At the DD-r²SCANH level, BaAu2SiSe4 (I222) shows a calculated bandgap of 2.0 eV. At the PBEsol level, Li1 Sr1 Zn1 (P4/nmm, no. 129) shows an elastic tensor component C33 of 25.57 GPa, an elastic tensor component C44 of 13.42 GPa, a Poisson's ratio ν_H in the Hill approximation of 0.325, a speed of sound (longitudinal, polycrystalline) of 3.247 km/s, a polycrystalline transverse sound velocity of 1.652 km/s and a Debye temperature Θ_D from the average sound velocity of 185.0 K. According to HSE06, Ir3Zn (Pmmm) has an electronic density of states near the Fermi level (within about 0.2 eV) of 0.579 states/eV per atom, a mean Fermi velocity ⟨v_F⟩ of 4.822 10⁵ m/s, a Hill shear modulus of 133.9 GPa, a Hill-averaged Young's modulus of 349.4 GPa, a Poisson's ratio ν_H in the Hill approximation of 0.305 and a speed of sound (longitudinal, polycrystalline) of 4.990 km/s. At the PBEsol level, Cs2MgH4 (I4/mmm) shows a total (electronic + ionic) dielectric constant of 9. At the PET-OMat-S (machine-learned potential) level, Au1 Cs3 I2 (Immm, no. 71) shows an atomic volume of 58 Å³/atom. According to PBEsol, O6 Pb1 Sc2 Ti1 (R3, no. 146) (+2.4% biaxial strain in the (0001) plane) has a calculated smallest valence-to-conduction band gap at the same k-point of 2.634 eV. At the SevenNet-0 (machine-learned potential) level, Hg3ZnTe4 (R3m) shows a lowest zone-center optical phonon frequency (negative if imaginary) of 17.44 cm⁻¹. At the HSE06 level, Cd1 S3 Te1 Zn3 (Cm, no. 8) (+1.5% uniaxial strain along [100]) shows a calculated smallest valence-to-conduction band gap at the same k-point of 1.153 eV, a strain energy per atom of 1.122 meV per atom and a σ (uniaxial, tension positive) of 1.035 GPa. According to HSE06, Au2 Nb1 V1 (P4/mmm, no. 123) (+0.75% biaxial strain in the (110) plane) (remark: without LO-TO splitting) has a highest-frequency Γ mode without LO–TO splitting of 204 cm⁻¹. At the PET-OMat-S+D3(BJ) (machine-learned potential) level, S6 Te2 Zr1 (C2/m, no. 12) (-1% biaxial strain in the (001) plane) shows a strain energy per atom of 0.920 meV per atom and a mean in-plane stress (negative in compression) of -0.663 GPa. According to r²SCAN, Al2 In3 N2 P3 (R3m, no. 160) (remark: doubtful: differences from other cells or methods may come from unequal k-meshes, smearings or other settings; without LO-TO splitting) has a highest-frequency Γ mode without LO–TO splitting of 702 cm⁻¹. At the r²SCAN level, Hg1 Mg3 S4 (P-43m, no. 215) (-1.5% uniaxial strain along [001]) shows a calculated bandgap of 2.4 eV. According to r²SCAN+rVV10, Ge1 S4 Sc2 (R3m, no. 160) has an enthalpy of formation of -1.6 eV/atom. At the r²SCAN level, Ge1 Pb1 Pt2 Zr2 (R3m, no. 160) shows an atomic volume of 21 Å³/atom. At the HSE06 level, Mo2 O3 (R-3c, no. 167) (+0.5% uniaxial strain along [11-20]) shows a calculated bandgap of 0.0 eV. According to r²SCAN, Ca1 Ir2 Zr1 (P4/mmm, no. 123) (-3% biaxial strain in the (001) plane) has a lowest zone-center optical phonon frequency (negative if imaginary) of 88.02 cm⁻¹.